Simulation summary

1. amorphous SiO2 with 4.1 Si-CH3 per nm², etch step (*O)2Si(CH3)2 + HF(g) → (*O)SiF(CH3)2 + *OH (HF breaking the Si-O back bond), at the Si that starts bonded to O at 1.64, O at 1.65, C at 1.84 and C at 1.85 Å, whose 1.65 Å bond breaks, 1.45 nm² cell: r2SCAN+rVV10 (remark: this method missed its lab check on barriers; may include the release of crowding strain; one patch of a glass that a learned potential made; one site of one small amorphous model) activation barrier (from the adsorbed state) 1.29 eV, transition-state energy (relative to the separated reactants) 0.85 eV, reverse barrier 1.18 eV
2. Si(111) with a monolayer of H (one on each outermost Si atom), etch step (*Si)Si(OH)3 + H2O(g) + H2O(g) → *SiH + H2O(g) + Si(OH)4(g) (H2O breaking the last Si-Si back bond, with a second H2O as the proton's relay; once the site has reacted with 2 H2O), simulation box with 1.15 nm² in-plane area: HSE06-D3(BJ)//r2SCAN+rVV10 with a ωB97M-V cluster correction (remark: r2SCAN+rVV10 missed its lab check on barriers) activation barrier (from an intermediate) 1.41 eV, transition-state energy (relative to the separated reactants) 0.29 eV
3. amorphous Si3N4 surface with 4.3 NH2 nm⁻² and 4.3 NH nm⁻², reaction Ru(chd)(CO)3 → RuC9H8O3(NH2)* (in which the surface's Si-N bond parts, with what it took from the surface in brackets; Ru(chd)(CO)3 = tricarbonyl(1,3-cyclohexadiene)ruthenium), 1.16 nm² of surface per supercell: optB88-vdW//r2SCAN+rVV10 (remark: r2SCAN+rVV10 missed its lab check on barriers; its edge-sharing tetrahedra may be unusually reactive; one patch of a glass that a learned potential made; the slab has a lower form) activation barrier (from the adsorbed state) 1.70 eV, transition-state energy (relative to the separated reactants) 0.79 eV
4. clean silicon (001) surface with a 2×1 reconstruction, reaction SiHCl3(g) → SiCl3* + H* (dissociative adsorption; SiCl3 goes to the Ge atom and H to the Si atom) at the two atoms of one dimer (bare Si and bare Ge), slab model with a 2.36 nm² lateral cell: HSE06-D3(BJ)//r2SCAN+rVV10 (remark: r2SCAN+rVV10 missed its lab check on barriers) activation barrier (from the adsorbed state) 0.44 eV, transition-state energy (relative to the separated reactants) -0.14 eV, reverse barrier 2.20 eV, overall barrier (largest rise from any state to a later one) 0.44 eV